First-principles data

According to r2SCAN on r2SCAN+rVV10 geometries, a Si atom (in I3Si; bonded to 3 I, and to O of the surface) of reacted SiI4 (split into I3Si (on O) and I (with no bond to the surface)) on amorphous Al2O3 with 7.2 OH per nm² (coverage 0.90 per nm²) (remark: one small patch, and a learned potential made the glass; the surface is metastable, as it has a lower form; other products may be lower) has an atoms-in-molecules (AIM) charge on Si in the ground state of 2.26 e, a Bader charge of Si with the core hole (hole charge included) of 1.03 e and a ΔN$_{Bader}$ of the adsorbate (core-hole state minus ground state, overestimates charge transfer) of 0.25.
According to LAK with a full core hole on r2SCAN geometries, a random O atom in amorphous oxide with a metal composition of In:Ga:Zn = 2:1:2 (defectless) (remark: such values missed their lab check; a learned potential made the glass) has a 1σ spread of the O K-edge absorption centroid over 32 sites of 0.30 eV, a mean O K-edge absorption centroid energy of the 4 O atoms bonded to 2 Ga and 1 Zn (window 528–548 eV, broadening 1 eV, energy scale calibrated to the measured peak of ZnO) of 538.75 eV, a mean O K-edge absorption centroid energy of the 3 O atoms bonded to 1 Ga and 3 Zn (window 528–548 eV, broadening 1 eV, energy scale calibrated to the measured peak of ZnO) of 538.60 eV, a mean O K-edge absorption centroid energy of the 5 O atoms bonded to 2 In and 2 Zn (window 528–548 eV, broadening 1 eV, energy scale calibrated to the measured peak of ZnO) of 538.32 eV, a mean O K-edge absorption centroid energy of the 4 O atoms bonded to 3 In and 1 Zn (window 528–548 eV, broadening 1 eV, energy scale calibrated to the measured peak of ZnO) of 538.25 eV and an O K-edge XAS centroid (528–548 eV, 1 eV broadening, calibrated to the measured ZnO peak, averaged over the 4 O sites bonded to 1 In, 1 Ga and 1 Zn) of 538.49 eV.
At the LAK level, Ge1 Ir1 Sc1 [Pnma] (r2SCAN cell and atomic positions, with c > a > b) shows a ρ₀λ product along a (constant mean free path approximation) of 71.1 ×10⁻¹⁶ Ω m², a product of bulk resistivity and electron mean free path for current along b, with constant mean free path of 46.0 ×10⁻¹⁶ Ω m², a ρ₀λ product along c (constant mean free path approximation) of 43.3 ×10⁻¹⁶ Ω m² and a resistivity times electron mean free path (same λ for all states, from the directional mean of the conductivity) of 51.0 ×10⁻¹⁶ Ω m².
According to RPBE-D3//r2SCAN+rVV10, hexafluorobutadiene adsorbed on a free monolayer of MoS2, with one top S in 16 missing (undissociated, 0.72 molecules/nm²) (remark: not checked against measurements) has an adsorption energy E$_{ads}$ (negative = exothermic) of -0.37 eV.
At the CCSD(T)//PBE0-D3(BJ) level, the gas-phase reaction SiH3OCH(CH2N(CH3)2)(CH3) → SiHOCH(CH2N(CH3)2)(CH3) + H2 (remark: not checked against measurements) shows a ΔH$_r$(T = 298 K) of 115.1 kJ mol⁻¹.
At the RPBE on r2SCAN+rVV10 geometries level, one Ni atom on unsupported 1H-MoS$_2$ monolayer at 2% biaxial tensile strain with a closest pair of S vacancies split between the two faces (remark: the same calculation in r2SCAN+rVV10 missed its lab check) shows a −ΔE$_{ads}$ at the most stable site, relative to the free atom of 3.52 eV and a lowest-energy-site energy with respect to an adatom on the pristine monolayer of -0.79 eV.
At the DD-PBE0 level, H_i in a-In-Ga-Zn-O (In:Ga:Zn = 1:1:2) (N = 162 atoms, sample 4) (remark: a learned potential made the glass; not checked against measurements) shows an E$_{CBM}$ − ε(+1/-1) for the lowest-energy site at each q (hydride only at q = -1) of -0.49 eV and an E$_{CBM}$ − ε(+1/-1), each charge state in its own ground-state site of -0.04 eV.
At the PBE0-D3(BJ) level, gaseous TiCl3(OPh) shows a distance from the central Ti to the ligand Cl atom of 2.184 Å, a distance from the central Ti to the ligand O atom of 1.736 Å, a q(Ti) of the central atom, IAO of 1.27 e and a Bader charge of the central Ti atom of 2.14 e.
At the dielectric-dependent range-separated hybrid r2SCAN level, a vacancy of Te beside a vacancy of Te across the layer in free-standing monolayer 2H-MoTe2 (remark: such values missed their lab check) shows a (0/-1) thermodynamic transition level above the valence band edge of 1.40 eV, a (0/-1) thermodynamic transition level below the conduction band edge of 0.50 eV and a position of the 0/-1 defect transition level relative to E$_{vac}$ of -4.00 eV.
According to r2SCAN-D4//ωB97X-D3(BJ), the formation of Mo(BCl$_2$O)ClF$_4$ from MoOF$_4$ and BCl$_3$ via gas-phase addition (remark: not checked against measurements) has a ΔH$_r$(T = 298 K) of -16.6 kJ mol⁻¹.
At the ωB97M-V//r2SCAN+rVV10 with a CCSD(T) cluster correction level, the reaction P(SiH3)3(g) + Cl* → P(SiH3)2* + SiH3Cl(g) (exchange with a surface group; the two bonds swap partners) at a surface Ge atom next to Ge on chlorine-terminated Si(001)-2×1 surface (slab model with a 2.36 nm² lateral cell) (remark: not checked against measurements; includes a rearrangement after desorption) shows an overall energy barrier including desorption (largest rise from any state to a later one) of 0.87 eV.
At the transition-state theory on rev-vdW-DF2//r2SCAN+rVV10 level, the reaction Mo(PhEt)2 → C16H19Mo* + H* (by C-H scission; Mo(PhEt)2 = bis(ethylbenzene)molybdenum) at a full inhibitor layer of (dimethylamino)trimethylsilane (bound by SiMe3(NMe2) → SiC5H14N* + ½ H2; 2.0 per nm²) on bare Mo(110) surface (10 Pa gas pressure, 1.54 nm² cell) (remark: not checked against measurements; an unconfirmed saddle; with estimated vibrations) shows an Arrhenius activation energy E$_a$ with the adsorbed state as initial state, T = 250 °C of 1.00 eV, a log10 of the first-order rate constant for reaction of the adsorbed species, in s⁻¹, at 250 °C of 2.8 and a decadic logarithm of the reverse reaction rate constant, k in s⁻¹, at 250 °C of 2.0.